Formula  Symmetry  Case  Theory  Nearest-neighbor Sb-Se distance (charge state 0) [Å]  Distance of the Sb atom from the lattice site, charge 0 [Å]  Nearest-neighbor Sb-Zn distance (charge state -1) [Å]  Distance of the Sb atom from the lattice site, charge -1 [Å]
MgZn₇Se₈  F4̄3m, #216  Sb_Mg defect, alloy with an ordered atomic arrangement  DD-RSH-CAM  2.69  0.89  2.73  0.84